According to DD-PBE0 on HSE06 geometries, Mg at the Al position paired with Zr at the Al position (Mg(Al)–Zr(Al)) in 2H-aluminium nitride (charge +1, spin 1/2, about Cs symmetry) has a net unpaired spin on all aluminum atoms combined of -0.01 electrons, a net unpaired spin on all magnesium atoms combined of 0.03 electrons, a net unpaired spin on all nitrogen atoms combined of 0.98 electrons and a net unpaired spin on all zirconium atoms combined of 0.00 electrons.
According to HSE06 hybrid DFT, Ga at the Al position paired with an O-site vacancy (Ga(Al)–V(O)) in theta-aluminium oxide (charge +1, spin 1/2, on the Al site with 4 O at a mean 1.77 Å and the O site with 3 Al at a mean 1.83 Å, about Cs symmetry) (remark: this charge is never the stable one) has a net unpaired spin on all aluminum atoms combined of 0.17 electrons, a net unpaired spin on all gallium atoms combined of 0.48 electrons and a net unpaired spin on all oxygen atoms combined of 0.35 electrons.